1. ordered Sr$_{2.5}$Ca$_{0.5}$SnO (#139): LDA shear modulus (VRH average) 43.57 GPa, Young's modulus E in the Hill approximation 103.8 GPa, highest Γ-point phonon frequency of the simulation cell 351.0 1/cm, mixing energy relative to Ca$_{3}$SnO and Sr$_{3}$SnO in the Pm-3m structure 11.28 meV per atom, ν$_{H}$ 0.192, polycrystalline longitudinal elastic wave velocity v$_{l}$ 4.759 km s⁻¹